r2SCAN+rVV10 predicts that the tetragonal P42/nmc phase of HfO$_{2}$ with Gd (6.25% of cation sites) and Si (3.12% of cation sites), charge-balanced by vacancies on 1.56% of the O sublattice (zero external stress, random alloy modelled by one Hf$_{29}$Gd$_{2}$SiO$_{63}$ SQS) (remark: the tetragonal cell is distorted, and is tetragonal only on average; the atoms moved further after the cell was relaxed, which leaves some stress) has a mean Gd charge state from Bader partitioning, positive for electron loss of 2.23 e, a mean Hf charge state from Bader partitioning, positive for electron loss of 2.73 e, a mean Si charge state from Bader partitioning, positive for electron loss of 3.31 e and a mean O charge state from Bader partitioning, positive for electron loss of -1.38 e.

r2SCAN gives interstitial Cl in amorphous InGaZnO4 (charge -1, as a chloride ion, with Cl bonded to In at 2.50 Å, Ga at 2.58 Å, Ga at 2.68 Å) (remark: a learned potential made the glass) a highest local vibrational mode frequency of the defect (harmonic, frozen host) of 277 cm^-1 and a Bader charge on that Cl atom of -0.66 e.

r2SCAN+rVV10 gives the etch step (*O)SiF3 + CF2(g) → SiF3-CF2-*O (CF2 inserting into the Si-O back bond; once the site has reacted with 2 HF) on α-cristobalite SiO$_{2}$(101) with a surface F concentration of 4.9 × 10¹⁴ atoms/cm² (cell area 1.63 nm²) (remark: not checked against measurements) a reactant adsorption energy (negative if bound) of -0.51 eV and a reaction energy ΔE$_{r}$ (product relative to isolated reactants) of -1.01 eV.

PBEsol gives perovskite CaHfO3 (stress-free, space group Pnma, pseudocubic axes a ≤ b ≤ c, single domain at 0 K and fixed strain) an ε$_{a}$(0) of 40.9, a total (electronic + ionic) dielectric constant along b of 25.5 and a zero-frequency relative permittivity for E ∥ c of 25.5.

r2SCAN gives P substituting for Ru at the Σ5 (310)[001] symmetric tilt grain boundary in CsCl-type RuAl (most stable site, one solute atom per 0.84 nm²) a shortest P-Ru distance from the solute of 2.27 Å, a shortest P-Al distance from the solute of 2.37 Å, a Bader charge on the P solute atom of -0.80 e and a Voronoi volume of the P solute of 14.0 Å³.

r2SCAN+rVV10 on rescaled rev-vdW-DF2 geometries gives Ag_Si in TiSi$_{2}$(111) (C54 phase, Si termination, depth 0.6 Å) (unit cell with a < b < c) (remark: the same calculation in rev-vdW-DF2 missed its lab check on pure metals; the clean surface is partly reconstructed; metastable, as a structure with a displaced host atom lies lower) an Ag-for-Si substitution energy vs. solid silver and silicon of 1.14 eV and an energy of segregation from the corresponding site 4.4 Å deep to this site (negative if favorable) of -0.90 eV.

rev-vdW-DF2 predicts that the CC(O)CHCO adsorbate on Mo(111) (remark: this method missed its lab check) has a ΔE$_{form}$ with CH$_{4}$, H$_{2}$O and H$_{2}$ gases as the energy reference of 3.07 eV.

r2SCAN predicts that a Ga atom (neighbours O at 1.84, 1.84 and 1.90 Å; H at 1.55 Å; nearest metal Ga at 2.81 Å; 1.55 Å from the defect) at an O vacancy holding one H (charge 0; as H on metal; the missing O was bonded to 3 Ga; nearest metals Ga at 1.7 Å, Ga at 2.0 Å, Ga at 2.1 Å, Ga at 3.4 Å and Ga at 3.6 Å) in amorphous In-Ga-Zn oxide (In:Ga:Zn = 1:3:2) (remark: not checked against measurements; a learned potential made the glass; this method's Ga and In couplings were 30 to 70% too small in two measured radicals; the isotropic part lacks core polarization; this form is never the stable one in HSE06) has an a$_{iso}$ for ⁶⁹Ga of 349 MHz, a smallest-magnitude principal component of the ⁶⁹Ga HFC tensor of 333 MHz, a gallium-69 principal hyperfine parameter A of intermediate magnitude of 334 MHz and a largest-magnitude principal value of the ⁶⁹Ga hyperfine tensor of 382 MHz.

LAK ΔSCF on r2SCAN geometries gives an O atom (of a hydroxyl; neighbours Ga at 1.92 Å (which has 4 O), Zn at 2.04 Å (4 O), In at 2.47 Å (6 O); H at 1.002 Å; 1.0 Å from the defect) at interstitial H (charge +1; as a hydroxyl; nearest metals Zn at 2.2 Å, Ga at 2.4 Å, In at 2.5 Å, In at 2.8 Å and In at 2.9 Å) in amorphous multicomponent oxide with In, Ga and Zn cations in a mole ratio of 5:1:3 (remark: a learned potential made the glass; without the cell's charged background, about 0.2 eV higher per unit of positive charge) an O 1s XPS binding energy shift vs. the mean over O atoms in the defect-free film of 1.58 eV.

HSE06 on r2SCAN geometries predicts that an O atom (bonded to 1 In, 1 Ga and 1 Zn; 3.57 Å from the defect) at interstitial H (charge -1; as a hydroxyl; nearest metals Ga at 2.3 Å, Zn at 2.5 Å, Zn at 2.5 Å, Zn at 2.5 Å and Ga at 2.6 Å) in amorphous multicomponent oxide with In, Ga and Zn cations in a mole ratio of 4:2:3 (remark: such values missed their lab check; a learned potential made the glass; it may ionize in a larger cell; metals trap two of the electrons, and in HSE06 such forms are almost never as stable as charge +1) has a nuclear quadrupole coupling constant C_Q of ¹⁷O of 5.91 MHz.

B2GP-PLYP-D3(BJ)//ωB97X-D3(BJ) gives the gas-phase ion-pair formation e⁻ + 2-C5F8 → CF3CCCF2CF2⁺ + F⁻ + e⁻ (parent molecule: octafluoro-2-pentyne) (remark: not checked against measurements) a thermochemical onset at 0 K of 10.82 eV.

LDA gives polar orthorhombic (Pca21) Hf$_{0.5}$Zr$_{0.5}$O$_{2}$ with Ga on 6.25% of the cation sites and compensating vacancies on 1.56% of the O sites (fully relaxed, one Hf$_{15}$Zr$_{15}$Ga$_{2}$O$_{63}$ special quasirandom structure (SQS), single-domain, x_1 along the long axis and x_3 along P, with P referenced to fluorite) (remark: not checked against measurements) an e33 of -1.24 C m⁻², an e31 of -0.78 C m⁻², an e32 of -1.42 C m⁻², an e15 of -0.12 C m⁻² and an e24 of 1.00 C m⁻².

rev-vdW-DF2 with HSE06 band edges predicts that interstitial lithium in c-Si (atoms exchanged with reservoirs of the pure elements) (remark: a lower state may be missing; not checked against measurements) has a formation energy with the Fermi level at midgap of 0.01 eV and a thermodynamically stable charge state at E$_{F}$ = E$_{VBM}$ + E$_{g}$/2 of 1 e.

rev-vdW-DF2 gives a TiCl$_{2}$ adsorbate on γ-phase TiAl(110) with Al termination (remark: this method missed its lab check) a ΔE$_{f}$ (vs. Ti(s), HCl(g), H$_{2}$(g)) of -3.77 eV.

ωB97X-D3(BJ) predicts that the addition channel of the gas-phase MoOCl$_{3}$ + HCl reaction leading to Mo(OH)Cl$_{4}$ has a q$_{Hirshfeld}$(Mo) in the first reactant of 0.76 e, a H–Cl bond length (reacting bond, second reactant) of 1.28 Å and a Mayer bond order of the reacting H-Cl bond in the second reactant of 0.99.

r2SCAN+rVV10 gives one H2 molecule in amorphous SiBCN with 8 at.% H (Si$_{28}$B$_{24}$N$_{54}$C$_{8}$H$_{10}$ model) (at the saddle point, passing through a ring of 8 Si, 3 B and 11 N at one cell's bottleneck, centered 1.91 Å from the nearest atom of the glass before gas insertion, closest approach H to H 1.86 Å) (remark: the glass is a bond-switching model; for the intact gas, which may also react with the glass) a largest harmonic wavenumber of the guest species with the host immobilized of 4340 cm^-1, an ω$_{harm}$ of the guest (2nd highest mode, fixed host) of 760 cm^-1, a harmonic vibrational frequency of the guest's 3rd highest mode with the glass atoms frozen of 610 cm^-1, a 4th highest harmonic frequency of the guest (host atoms fixed) of 470 cm^-1 and a 5th highest harmonic frequency of the guest (host atoms fixed) of 360 cm^-1.

PBE0-D3(BJ)/SMD//B3LYP-D4 with no outer waters and a literature proton hydration energy gives the protolytic equilibrium [PO(OH)$_{3}$] ⇌ [PO$_{2}$(OH)$_{2}$]⁻ + H⁺ in aqueous medium (remark: the same calculation in ωB97M-V/SMD missed its lab check; the method's mean absolute error on like measurements is 4.1 log units) a dissociation constant (pKa, 25 °C) of 2.0.

r2SCAN+rVV10 gives Mo(CO)6 on clean Co(0001) (molecular adsorption, coverage 1.19 nm⁻²) (remark: this method missed its lab check; at best metastable, as a reacted form is lower in r2SCAN+rVV10) an adsorption energy (negative if bound) of -2.49 eV.

DD-PBE0 on HSE06 geometries gives nitrogen replacing oxygen in θ-Al$_{2}$O$_{3}$ (charge +2, spin 1/2, on the O site with 3 Al at a mean 1.83 Å, about C1 symmetry, nucleus: N with 1 O at 1.38 Å and 2 Al at 1.91 to 2.08 Å, part of the defect and with the most spin) a ¹⁴N Fermi contact hyperfine constant of 33.8 MHz, a ¹⁴N anisotropic hyperfine constant b (A∥ = a + 2b) of 38.3 MHz, an e²Qq/h (¹⁴N) of -6.97 MHz and a site spin magnetisation (Voronoi-cell integration) of 0.730 electrons.

r2SCAN predicts that Zn-site-doped ZnO (P63mc, [Hf]/([Hf]+[Zn]) = 6.25%, N_Hf = 2.6×10²¹ cm⁻³) (periodic neutral impurities, r2SCAN lattice of the undoped host, spin-orbit coupling neglected) (remark: the same calculation in HSE06 missed its lab check) has a Drude effective mass in the c direction of the dopant-free host with the same number of electrons in rigid bands of 0.676 m_e and an optical effective mass perpendicular to the c axis (undoped host, rigid bands, same electron concentration) of 0.722 m_e.

ωB97X-D3(BJ) predicts that the insertion reaction AlCl3 + SiF2 → Al(SiClF2)Cl2 in the gas phase has a molar reaction entropy Δ$_{r}$S at T = 298 K and p = 1 bar of -142.2 J/(mol K) and a zero-point energy correction to the reaction enthalpy of 6.9 kJ/mol.

r2SCAN predicts that a one-monolayer-thick SnS nanosheet adopting the SnS structure type (uniform polarization reversal at fixed lattice) (remark: not checked against measurements) has a ferroelectric switching barrier of 163.43 meV per 4-atom cell.

PBEsol on r2SCAN+rVV10 geometries gives a free-standing (100) film of 3 cation layers cut from β (C2/m) Ga2O3 (indexed on a 12.2 × 3.0 × 5.8 Å cell, bare) (remark: not checked against measurements) a γ$_{surf}$ (mean of both faces) of 0.8 J/m2, an energy relative to the bulk β (C2/m) phase of 300.1 meV per cation and an absolute value of the vacuum-level discontinuity across the film of 1.86 eV.

r2SCAN+rVV10 gives a surface Al atom (bonded to 3 N, and to Br of the adsorbate; 0.1 Å below the adsorbate-free surface's top heavy atom) beside intact adsorbed HBr on pristine AlN (10$\bar{1}$0) facet (coverage 1.08 × 10¹⁴ cm⁻²) (remark: at best metastable, as a reacted form is lower) a min. Al-N bond distance of 1.78 Å, an Al-N bond length (max) of 1.86 Å and an interatomic distance of the Al-Br bond (substrate to adsorbate) of 2.62 Å.

DD-RSH-CAM predicts that Mo on Al's site in MgAl2O4 spinel (Fd-3m) (remark: less sure for a partly filled d or f shell; a charge may not be stable; the host's gap may be too wide) has a double acceptor level (2-/-) above E$_{v}$ of 8.99 eV and a double acceptor level (2-/-) below E$_{c}$ of 0.24 eV.

detailed balance with unit sticking on optB88-vdW//rev-vdW-DF2 gives cyclo[C(CH$_{2}$)CHCHCHCH](ads) on Rh(111) (remark: the same calculation in rev-vdW-DF2 missed its lab check on binding energies) a desorption rate constant at 200 °C, log10(k/s⁻¹) of -18.6, a desorption rate constant at 300 °C, log10(k/s⁻¹) of -12.1 and a desorption rate constant at 400 °C, log10(k/s⁻¹) of -7.6.

r2SCAN gives interstitial hydrogen in amorphous indium gallium zinc oxide (In:Ga:Zn = 5:1:6) (q = -1, hydroxyl site: O coordinated by In (2.14 Å), In (2.18 Å), In (2.59 Å), next O 1.59 Å away from H) (remark: a learned potential made the glass; this method's wavenumbers just missed their lab check) an O-H stretching mode frequency (harmonic) of 2944 cm^-1, an interatomic distance of the O–H bond of 1.003 Å and a net Bader charge of H of 0.62 e.

r2SCAN gives an O atom (neighbours Ga at 1.87 Å (which has 5 O), Zn at 1.94 Å (4 O), Zn at 2.02 Å (5 O), Zn at 2.33 Å (5 O); 2.52 Å from the defect) at interstitial H (charge 0; as H on metal; nearest metals Zn at 1.8 Å, Zn at 1.8 Å, Zn at 2.1 Å, Zn at 2.4 Å and Ga at 3.0 Å) in amorphous multicomponent oxide with In, Ga and Zn cations in a mole ratio of 1:3:6 (remark: a learned potential made the glass; the structure isn't a minimum in HSE06; this form is never the stable one in HSE06) a ¹⁷O isotropic hyperfine coupling constant of -15.2 MHz, a principal value of A(¹⁷O) with the smallest magnitude of 1.1 MHz, a ¹⁷O hyperfine tensor eigenvalue of second-largest magnitude of 1.2 MHz and a principal ¹⁷O HFCC (largest in magnitude) of -47.9 MHz.

PBE0-D3(BJ)//ωB97X-D3(BJ) predicts that the electron-induced loss of a singly charged fluorine cation from gas-phase SiFBrI$_{2}$ leaving neutral SiBrI$_{2}$ and 2 free electrons (remark: not checked against measurements) has a thermochemical onset at 0 K of 23.38 eV.

LAK on r2SCAN geometries gives an O vacancy holding one H (charge 0; as H on metal; the missing O was bonded to 4 Zn; nearest metals Zn at 1.7 Å, Zn at 2.0 Å, Zn at 2.3 Å, Zn at 2.7 Å and Zn at 3.2 Å) in amorphous oxide of Ga and Zn in the atomic ratio 1:2 (remark: not checked against measurements; a learned potential made the glass; it may ionize in a larger cell; this form is never the stable one in HSE06) a standard deviation of the complete electron paramagnetic resonance line shape from hyperfine coupling to indium, gallium and hydrogen nuclei of 116.2 mT, a standard deviation σ of the entire In, Ga and H hyperfine pattern in ESR after removing the nucleus with the largest contribution of 1.2 mT and a normalized participation ratio of the spin density (~160-atom cell) of 0.034.

r2SCAN gives nitrogen replacing oxygen adjacent to nitrogen replacing oxygen in Cu$_{2}$O (Pn$\bar{3}$m) (charge -1, D2d symmetry, local vibrational mode: the 3rd highest of 3, shared by the defect's N and N, 2-fold degenerate) (remark: its lab check passed, but had no case like this; a nearby empty level may soften the modes too much) an ω$_{harm}$ of 693 cm^-1, a wavenumber ν̃ in the harmonic approximation from the smaller displacement set of the XC functional comparison of 699 cm^-1 and an ω$_{harm}$ (¹⁴N → ¹⁵N at both defect N sites) of 676 cm^-1.

r2SCAN+rVV10//rev-vdW-DF2 predicts that H loss from cyclo[CH$_{2}$CH$_{2}$CH$_{2}$CH$_{2}$CH$_{2}$CH]* to the surface, giving cyclo[CH$_{2}$CH$_{2}$CH$_{2}$CH$_{2}$CHCH]* + H*, on Ru(10$\bar{1}$5) (remark: not checked against measurements) has a surface reaction energy ΔE, each adsorbate in its own cell of -0.64 eV.